Computed values

When cubic ZrPtGe (No. 216) is calculated with DD-r2SCANH, the theoretical band gap is 1.6 eV.